First-principles data

* amorphous In-Ga-Zn oxide (In:Ga:Zn = 1:1:2), Zn atom (neighbours O at 1.97, 1.98, 2.01 and 2.02 Å; nearest metal Zn at 2.89 Å; 5.1 Å from the defect) at an O vacancy holding one H (charge 0; as H on metal; the missing O was bonded to 2 Ga and 1 Zn; nearest metals Ga at 1.9 Å, Zn at 2.5 Å, Ga at 2.7 Å, Zn at 3.1 Å and Zn at 3.2 Å): LAK on r²SCAN geometries (remark: a learned potential made the glass; this form is never the stable one in HSE06) spin-up minus spin-down s-electron count in the atomic PAW sphere 0.004 electrons, p spin population ρp inside the atom's PAW sphere 0.003 electrons, net spin of d character in the atom's projector augmented-wave sphere 0.002 electrons
* amorphous InGaZnO4, In atom (neighbours O at 2.12, 2.12, 2.13, 2.14 and 2.22 Å; nearest metal Zn at 3.12 Å; 5.06 Å from the defect) at an O vacancy holding one H (charge 0; as H on metal; the missing O was bonded to 2 In, 1 Ga and 1 Zn; nearest metals In at 1.9 Å, In at 2.1 Å, Zn at 2.2 Å, Ga at 3.3 Å and Ga at 3.4 Å): r²SCAN (remark: a learned potential made the glass; it may ionize in a larger cell; this form is never the stable one in HSE06) spin-up minus spin-down s-electron count in the atomic PAW sphere 0.004 electrons, p spin population ρp inside the atom's PAW sphere 0.000 electrons, net spin of d character in the atom's projector augmented-wave sphere 0.000 electrons
* amorphous 1:1:4 indium-gallium-zinc oxide, Zn atom (neighbours O at 1.90, 1.95, 2.02 and 2.41 Å; nearest metal Zn at 2.74 Å; 3.15 Å from the defect) at an O vacancy holding one H (charge 0; as H on metal; the missing O was bonded to 4 Zn; nearest metals Zn at 1.5 Å, Zn at 2.3 Å, Zn at 2.9 Å, Zn at 3.1 Å and Zn at 3.2 Å): r²SCAN (remark: a learned potential made the glass; it may ionize in a larger cell; this form is never the stable one in HSE06) spin-up minus spin-down s-electron count in the atomic PAW sphere 0.007 electrons, p spin population ρp inside the atom's PAW sphere 0.006 electrons, net spin of d character in the atom's projector augmented-wave sphere 0.013 electrons
* amorphous In-Zn oxide (In:Zn = 1:3), Zn atom (neighbours O at 1.94, 2.00 and 2.00 Å; nearest metal Zn at 2.84 Å; 1.94 Å from the defect) with the most spin in its sphere at an O vacancy (charge +1; the missing O was bonded to 1 In and 3 Zn; nearest metals Zn at 1.9 Å, Zn at 2.0 Å, Zn at 2.1 Å, In at 2.2 Å and Zn at 3.1 Å): r²SCAN (remark: a learned potential made the glass; it may ionize in a larger cell; this form is never the stable one in HSE06) spin-up minus spin-down s-electron count in the atomic PAW sphere 0.059 electrons, p spin population ρp inside the atom's PAW sphere 0.054 electrons, net spin of d character in the atom's projector augmented-wave sphere -0.003 electrons
* non-crystalline In-Ga oxide of metal composition In:Ga = 1:1, Ga atom (neighbours O at 1.86, 1.89 and 1.91 Å; nearest metal Ga at 3.13 Å; 1.99 Å from the defect) with the most spin in its sphere at an O vacancy (charge +1; the missing O was bonded to 3 Ga; nearest metals Ga at 2.0 Å, Ga at 2.0 Å, Ga at 2.4 Å, In at 3.4 Å and Ga at 3.7 Å): LAK on r²SCAN geometries (remark: a learned potential made the glass; it may ionize in a larger cell; this form is never the stable one in HSE06) spin-up minus spin-down s-electron count in the atomic PAW sphere 0.181 electrons, p spin population ρp inside the atom's PAW sphere 0.115 electrons, net spin of d character in the atom's projector augmented-wave sphere -0.002 electrons
* amorphous In-Ga-Zn oxide (In:Ga:Zn = 2:1:1), In atom (neighbours O at 2.11, 2.16, 2.21, 2.24, 2.27 and 2.30 Å; nearest metal Zn at 3.17 Å; 4.74 Å from the defect) at an O vacancy holding one H (charge 0; as H on metal; the missing O was bonded to 3 In and 1 Zn; nearest metals In at 1.8 Å, Zn at 2.1 Å, In at 2.2 Å, In at 2.4 Å and Ga at 3.3 Å): r²SCAN (remark: a learned potential made the glass; it may ionize in a larger cell; this form is never the stable one in HSE06) spin-up minus spin-down s-electron count in the atomic PAW sphere 0.002 electrons, p spin population ρp inside the atom's PAW sphere -0.001 electrons, net spin of d character in the atom's projector augmented-wave sphere 0.000 electrons
* amorphous In-Ga-Zn oxide (In:Ga:Zn = 1:3:6), H atom (neighbours Zn at 1.70 Å (which has 4 O), In at 2.30 Å (4 O); nearest O at 2.31 and 2.46 Å) at interstitial H (charge 0; as H on metal; nearest metals Zn at 1.7 Å, In at 2.3 Å, Zn at 2.5 Å, Ga at 2.6 Å and Ga at 3.2 Å): LAK on r²SCAN geometries (remark: a learned potential made the glass; the structure isn't a minimum in HSE06; this form is never the stable one in HSE06) spin-up minus spin-down s-electron count in the atomic PAW sphere 0.207 electrons
* amorphous 3:1:2 indium-gallium-zinc oxide, H atom (neighbours Zn at 1.74 Å (which has 4 O), In at 1.87 Å (5 O), In at 2.37 Å (5 O); nearest O at 2.60 and 2.63 Å) at an O vacancy holding one H (charge 0; as H on metal; the missing O was bonded to 2 In, 1 Ga and 1 Zn; nearest metals Zn at 1.9 Å, Ga at 2.0 Å, In at 2.1 Å, In at 2.2 Å and Ga at 3.7 Å): HSE06 on r²SCAN geometries (remark: a learned potential made the glass; it may ionize in a larger cell; this form is never the stable one in HSE06) spin-up minus spin-down s-electron count in the atomic PAW sphere 0.014 electrons
* amorphous Ga2O3, Ga atom (neighbours O at 1.85, 1.95, 1.97 and 2.01 Å; nearest metal Ga at 2.88 Å; 1.67 Å from the defect) with the most spin in its sphere at an O vacancy (charge +1; the missing O was bonded to 3 Ga; nearest metals Ga at 1.7 Å, Ga at 1.9 Å, Ga at 2.5 Å, Ga at 3.0 Å and Ga at 3.5 Å): r²SCAN (remark: a learned potential made the glass; this form is never the stable one in HSE06) spin-up minus spin-down s-electron count in the atomic PAW sphere 0.072 electrons, p spin population ρp inside the atom's PAW sphere 0.082 electrons, net spin of d character in the atom's projector augmented-wave sphere 0.011 electrons
* amorphous 1:3:2 indium-gallium-zinc oxide, Zn atom (neighbours O at 1.93, 2.03, 2.03 and 2.05 Å; nearest metal Ga at 2.73 Å; 4.69 Å from the defect) at an O vacancy (charge +1; the missing O was bonded to 1 In, 1 Ga and 2 Zn; nearest metals Ga at 1.6 Å, Zn at 1.8 Å, In at 2.6 Å, Zn at 2.8 Å and Ga at 3.4 Å): LAK on r²SCAN geometries (remark: a learned potential made the glass; this form is never the stable one in HSE06) spin-up minus spin-down s-electron count in the atomic PAW sphere 0.002 electrons, p spin population ρp inside the atom's PAW sphere 0.003 electrons, net spin of d character in the atom's projector augmented-wave sphere 0.003 electrons
* non-crystalline In-Zn oxide of metal composition In:Zn = 1:2, O atom (neighbours Zn at 2.00 Å (which has 4 O), Zn at 2.03 Å (5 O), Zn at 2.04 Å (4 O), In at 2.19 Å (5 O); 2.38 Å from the defect) with the most spin in its sphere at interstitial H (charge 0; as H on metal; nearest metals Zn at 1.7 Å, Zn at 1.8 Å, Zn at 2.5 Å, Zn at 3.1 Å and In at 3.3 Å): r²SCAN (remark: a learned potential made the glass; the structure isn't a minimum in HSE06; this form is never the stable one in HSE06) spin-up minus spin-down s-electron count in the atomic PAW sphere 0.004 electrons, p spin population ρp inside the atom's PAW sphere 0.155 electrons
* non-crystalline Ga-Zn oxide of metal composition Ga:Zn = 5:1, Ga atom (neighbours O at 1.77, 1.89 and 1.90 Å; nearest metal Ga at 2.51 Å; 2.41 Å from the defect) at an O vacancy holding one H (charge 0; as H on metal; the missing O was bonded to 3 Ga; nearest metals Ga at 1.7 Å, Ga at 1.8 Å, Ga at 2.4 Å, Ga at 3.4 Å and Ga at 3.7 Å): r²SCAN (remark: a learned potential made the glass; this form is never the stable one in HSE06) spin-up minus spin-down s-electron count in the atomic PAW sphere 0.031 electrons, p spin population ρp inside the atom's PAW sphere 0.076 electrons, net spin of d character in the atom's projector augmented-wave sphere 0.027 electrons
* amorphous 1:4:1 indium-gallium-zinc oxide, In atom (neighbours O at 2.10, 2.13, 2.13, 2.16 and 2.27 Å; nearest metal Ga at 3.26 Å; 5.17 Å from the defect) at an O vacancy (charge +1; the missing O was bonded to 1 Ga and 2 Zn; nearest metals Zn at 1.6 Å, Ga at 2.0 Å, Zn at 2.2 Å, Ga at 3.2 Å and In at 3.6 Å): r²SCAN (remark: a learned potential made the glass; this form is never the stable one in HSE06) spin-up minus spin-down s-electron count in the atomic PAW sphere 0.002 electrons, p spin population ρp inside the atom's PAW sphere 0.002 electrons, net spin of d character in the atom's projector augmented-wave sphere 0.001 electrons
* amorphous 3:2:1 indium-gallium-zinc oxide, O atom (neighbours Ga at 1.84 Å (which has 3 O), Ga at 1.92 Å (4 O), In at 2.12 Å (6 O); 2.73 Å from the defect) at an O vacancy (charge +1; the missing O was bonded to 3 In and 1 Ga; nearest metals Ga at 1.8 Å, In at 2.3 Å, In at 2.6 Å, In at 2.7 Å and In at 3.7 Å): LAK on r²SCAN geometries (remark: a learned potential made the glass; this form is never the stable one in HSE06) spin-up minus spin-down s-electron count in the atomic PAW sphere 0.008 electrons, p spin population ρp inside the atom's PAW sphere 0.053 electrons
* amorphous 10:1:1 indium-gallium-zinc oxide, In atom (neighbours O at 2.06, 2.10, 2.15, 2.23 and 2.33 Å; nearest metal In at 2.96 Å; 2.34 Å from the defect) at an O vacancy (charge +1; the missing O was bonded to 2 In and 1 Ga; nearest metals Ga at 2.0 Å, In at 2.3 Å, In at 2.7 Å, Zn at 3.6 Å and Ga at 3.8 Å): LAK on r²SCAN geometries (remark: a learned potential made the glass; this form is never the stable one in HSE06) spin-up minus spin-down s-electron count in the atomic PAW sphere 0.013 electrons, p spin population ρp inside the atom's PAW sphere 0.018 electrons, net spin of d character in the atom's projector augmented-wave sphere 0.007 electrons
* amorphous In-Ga oxide (In:Ga = 1:5), Ga atom (neighbours O at 1.88, 1.90 and 1.92 Å; nearest metal Ga at 3.08 Å; 1.9 Å from the defect) with the most spin in its sphere at an O vacancy holding one H (charge 0; as H on metal; the missing O was bonded to 1 In and 3 Ga; nearest metals Ga at 1.9 Å, Ga at 2.1 Å, In at 2.3 Å, Ga at 2.3 Å and In at 3.5 Å): r²SCAN (remark: a learned potential made the glass; it may ionize in a larger cell; this form is never the stable one in HSE06) spin-up minus spin-down s-electron count in the atomic PAW sphere 0.163 electrons, p spin population ρp inside the atom's PAW sphere 0.096 electrons, net spin of d character in the atom's projector augmented-wave sphere 0.008 electrons
* amorphous 4:2:3 indium-gallium-zinc oxide, Zn atom (neighbours O at 1.89, 1.92, 2.03 and 2.13 Å; H at 1.80 Å; nearest metal Zn at 2.94 Å; 1.8 Å from the defect) at interstitial H (charge 0; as H on metal; nearest metals Zn at 1.8 Å, In at 2.0 Å, Zn at 3.1 Å, In at 3.1 Å and Zn at 3.1 Å): HSE06 on r²SCAN geometries (remark: a learned potential made the glass; the structure isn't a minimum in HSE06; this form is never the stable one in HSE06) spin-up minus spin-down s-electron count in the atomic PAW sphere -0.015 electrons, p spin population ρp inside the atom's PAW sphere -0.010 electrons, net spin of d character in the atom's projector augmented-wave sphere 0.081 electrons
* non-crystalline In-Ga oxide of metal composition In:Ga = 1:2, O atom (neighbours Ga at 1.81 Å (which has 4 O), In at 1.98 Å (4 O); 2.3 Å from the defect) at an O vacancy (charge +1; the missing O was bonded to 2 In and 1 Ga; nearest metals Ga at 1.9 Å, In at 2.1 Å, In at 2.7 Å, Ga at 3.5 Å and Ga at 3.5 Å): LAK on r²SCAN geometries (remark: a learned potential made the glass; this form is never the stable one in HSE06) spin-up minus spin-down s-electron count in the atomic PAW sphere 0.004 electrons, p spin population ρp inside the atom's PAW sphere 0.044 electrons
* amorphous In-Ga oxide (In:Ga = 3:1), In atom (neighbours O at 2.09, 2.10, 2.13, 2.21 and 2.21 Å; nearest metal In at 3.24 Å; 2.32 Å from the defect) at an O vacancy (charge +1; the missing O was bonded to 3 In and 1 Ga; nearest metals Ga at 1.8 Å, In at 2.3 Å, In at 2.4 Å, In at 3.2 Å and In at 3.7 Å): HSE06 on r²SCAN geometries (remark: a learned potential made the glass; it may ionize in a larger cell; this form is never the stable one in HSE06) spin-up minus spin-down s-electron count in the atomic PAW sphere 0.007 electrons, p spin population ρp inside the atom's PAW sphere 0.006 electrons, net spin of d character in the atom's projector augmented-wave sphere 0.004 electrons
* non-crystalline Ga-Zn oxide of metal composition Ga:Zn = 1:1, Zn atom (neighbours O at 1.88, 1.94 and 1.95 Å; nearest metal Zn at 2.82 Å; 2.14 Å from the defect) at an O vacancy (charge +1; the missing O was bonded to 4 Zn; nearest metals Zn at 1.9 Å, Zn at 1.9 Å, Zn at 2.1 Å, Zn at 2.8 Å and Ga at 3.3 Å): r²SCAN (remark: a learned potential made the glass; this form is never the stable one in HSE06) spin-up minus spin-down s-electron count in the atomic PAW sphere 0.004 electrons, p spin population ρp inside the atom's PAW sphere 0.005 electrons, net spin of d character in the atom's projector augmented-wave sphere 0.010 electrons
* non-crystalline Ga-Zn oxide of metal composition Ga:Zn = 1:5, O atom (neighbours Ga at 1.81 Å (which has 4 O), Zn at 1.93 Å (3 O), Zn at 2.00 Å (5 O); 2.7 Å from the defect) at interstitial H (charge 0; as H on metal; nearest metals Zn at 1.6 Å, Zn at 1.7 Å, Zn at 2.6 Å, Zn at 2.7 Å and Ga at 3.3 Å): HSE06 on r²SCAN geometries (remark: a learned potential made the glass; the structure isn't a minimum in HSE06; this form is never the stable one in HSE06) spin-up minus spin-down s-electron count in the atomic PAW sphere 0.003 electrons, p spin population ρp inside the atom's PAW sphere 0.111 electrons
* amorphous In-Ga oxide (In:Ga = 2:1), In atom (neighbours O at 2.09, 2.14, 2.18, 2.26 and 2.31 Å; nearest metal Ga at 3.18 Å; 2.24 Å from the defect) at an O vacancy (charge +1; the missing O was bonded to 2 In and 1 Ga; nearest metals Ga at 1.8 Å, In at 2.2 Å, In at 2.6 Å, In at 3.2 Å and In at 3.4 Å): r²SCAN (remark: a learned potential made the glass; it may ionize in a larger cell; this form is never the stable one in HSE06) spin-up minus spin-down s-electron count in the atomic PAW sphere 0.026 electrons, p spin population ρp inside the atom's PAW sphere 0.019 electrons, net spin of d character in the atom's projector augmented-wave sphere 0.008 electrons
* amorphous 2:1:2 indium-gallium-zinc oxide, In atom (neighbours O at 2.10, 2.12, 2.12, 2.23, 2.28 and 2.46 Å; nearest metal Ga at 2.93 Å; 5.3 Å from the defect) at an O vacancy (charge +1; the missing O was bonded to 2 In and 1 Ga; nearest metals In at 1.7 Å, In at 2.1 Å, Ga at 2.1 Å, Ga at 3.2 Å and Zn at 3.4 Å): r²SCAN (remark: a learned potential made the glass; it may ionize in a larger cell; this form is never the stable one in HSE06) spin-up minus spin-down s-electron count in the atomic PAW sphere 0.003 electrons, p spin population ρp inside the atom's PAW sphere 0.001 electrons, net spin of d character in the atom's projector augmented-wave sphere 0.001 electrons
* amorphous In-Zn oxide (In:Zn = 1:5), Zn atom (neighbours O at 1.90 and 1.93 Å; nearest metal Zn at 2.69 Å; 2.02 Å from the defect) at an O vacancy (charge +1; the missing O was bonded to 1 In and 4 Zn; nearest metals Zn at 2.0 Å, Zn at 2.0 Å, Zn at 2.0 Å, In at 2.5 Å and Zn at 2.7 Å): LAK on r²SCAN geometries (remark: a learned potential made the glass; it may ionize in a larger cell; this form is never the stable one in HSE06) spin-up minus spin-down s-electron count in the atomic PAW sphere 0.028 electrons, p spin population ρp inside the atom's PAW sphere 0.030 electrons, net spin of d character in the atom's projector augmented-wave sphere 0.011 electrons
* amorphous In-Ga-Zn oxide (In:Ga:Zn = 2:3:1), Ga atom (neighbours O at 1.83, 1.84 and 1.87 Å; nearest metal In at 2.95 Å; 1.89 Å from the defect) with the most spin in its sphere at an O vacancy holding one H (charge 0; as H on metal; the missing O was bonded to 1 In and 2 Ga; nearest metals Ga at 1.9 Å, In at 1.9 Å, Ga at 2.1 Å, Ga at 3.1 Å and Ga at 3.6 Å): LAK on r²SCAN geometries (remark: a learned potential made the glass; this form is never the stable one in HSE06) spin-up minus spin-down s-electron count in the atomic PAW sphere 0.096 electrons, p spin population ρp inside the atom's PAW sphere 0.098 electrons, net spin of d character in the atom's projector augmented-wave sphere 0.006 electrons
* amorphous 1:2:1 indium-gallium-zinc oxide, O atom (neighbours Ga at 1.90 Å (which has 3 O), Ga at 1.91 Å (5 O), Zn at 2.09 Å (5 O), In at 2.28 Å (6 O); 2.95 Å from the defect) at an O vacancy (charge +1; the missing O was bonded to 2 Ga and 1 Zn; nearest metals Ga at 1.7 Å, Zn at 2.0 Å, Ga at 2.6 Å, Zn at 3.4 Å and Ga at 3.5 Å): HSE06 on r²SCAN geometries (remark: a learned potential made the glass; this form is never the stable one in HSE06) spin-up minus spin-down s-electron count in the atomic PAW sphere 0.005 electrons, p spin population ρp inside the atom's PAW sphere 0.036 electrons
* non-crystalline In-Zn oxide of metal composition In:Zn = 5:1, In atom (neighbours O at 2.03, 2.04, 2.15 and 2.17 Å; nearest metal In at 3.07 Å; 2.57 Å from the defect) at an O vacancy (charge +1; the missing O was bonded to 2 In and 1 Zn; nearest metals In at 1.6 Å, Zn at 2.1 Å, In at 2.5 Å, In at 2.6 Å and Zn at 2.7 Å): LAK on r²SCAN geometries (remark: a learned potential made the glass; it may ionize in a larger cell; this form is never the stable one in HSE06) spin-up minus spin-down s-electron count in the atomic PAW sphere 0.010 electrons, p spin population ρp inside the atom's PAW sphere 0.008 electrons, net spin of d character in the atom's projector augmented-wave sphere 0.005 electrons
* In2O3 with an amorphous structure, O atom (neighbours In at 2.05 Å (which has 4 O), In at 2.16 Å (6 O), In at 2.16 Å (5 O); 3.52 Å from the defect) at an O vacancy (charge +1; the missing O was bonded to 4 In; nearest metals In at 1.9 Å, In at 2.2 Å, In at 2.3 Å, In at 2.6 Å and In at 3.6 Å): LAK on r²SCAN geometries (remark: a learned potential made the glass; it may ionize in a larger cell; this form is never the stable one in HSE06) spin-up minus spin-down s-electron count in the atomic PAW sphere 0.002 electrons, p spin population ρp inside the atom's PAW sphere 0.044 electrons
* amorphous 5:1:6 indium-gallium-zinc oxide, O atom (neighbours Zn at 1.90 Å (which has 3 O), In at 2.18 Å (5 O), In at 2.20 Å (5 O), In at 2.39 Å (6 O); 2.73 Å from the defect) at interstitial H (charge 0; as H on metal; nearest metals Zn at 1.7 Å, Zn at 1.8 Å, Ga at 2.9 Å, In at 3.0 Å and Zn at 3.1 Å): LAK on r²SCAN geometries (remark: a learned potential made the glass; the structure isn't a minimum in HSE06; this form is never the stable one in HSE06) spin-up minus spin-down s-electron count in the atomic PAW sphere 0.001 electrons, p spin population ρp inside the atom's PAW sphere 0.070 electrons
* non-crystalline In-Zn oxide of metal composition In:Zn = 1:1, Zn atom (neighbours O at 1.92, 1.97, 2.00 and 2.18 Å; H at 1.72 Å; nearest metal Zn at 2.95 Å; 1.72 Å from the defect) at interstitial H (charge 0; as H on metal; nearest metals Zn at 1.7 Å, Zn at 1.8 Å, In at 2.4 Å, Zn at 3.2 Å and In at 3.3 Å): r²SCAN (remark: a learned potential made the glass; the structure isn't a minimum in HSE06; this form is never the stable one in HSE06) spin-up minus spin-down s-electron count in the atomic PAW sphere -0.008 electrons, p spin population ρp inside the atom's PAW sphere 0.002 electrons, net spin of d character in the atom's projector augmented-wave sphere 0.075 electrons
* amorphous 2:1:3 indium-gallium-zinc oxide, In atom (neighbours O at 2.05, 2.08 and 2.20 Å; nearest metal Zn at 3.00 Å; 1.89 Å from the defect) with the most spin in its sphere at an O vacancy (charge +1; the missing O was bonded to 2 In and 2 Zn; nearest metals In at 1.9 Å, Zn at 2.1 Å, In at 2.4 Å, Zn at 2.5 Å and Zn at 3.5 Å): HSE06 on r²SCAN geometries (remark: a learned potential made the glass; this form is never the stable one in HSE06) spin-up minus spin-down s-electron count in the atomic PAW sphere 0.118 electrons, p spin population ρp inside the atom's PAW sphere 0.085 electrons, net spin of d character in the atom's projector augmented-wave sphere 0.008 electrons
* amorphous In-Ga-Zn oxide (In:Ga:Zn = 4:1:1), H atom (neighbours Zn at 1.81 Å (which has 4 O); nearest O at 1.86 and 2.51 Å) with the most spin in its sphere at interstitial H (charge 0; as H on metal; nearest metals Zn at 1.8 Å, Zn at 2.3 Å, Zn at 2.3 Å, Ga at 2.3 Å and Ga at 2.5 Å): HSE06 on r²SCAN geometries (remark: a learned potential made the glass; the structure isn't a minimum in HSE06; this form is never the stable one in HSE06) spin-up minus spin-down s-electron count in the atomic PAW sphere 0.250 electrons